Calculated properties

Hf2N (P-3m1) / DFT-PBEsol / E_f: -1.33 eV/atom
PbSi2 (P2/m), on the lattice of SnSi2 / DFT (r2SCAN) / avg. NN distance rNN: 2.425 angstrom / average distance from the Pb site to its 4 nearest neighbors: 2.658 angstrom